First-principles data

tetragonal WTi4Ge3(321) surface (I4/mcm) by r²SCAN => surface energy γ 2.08 J m⁻²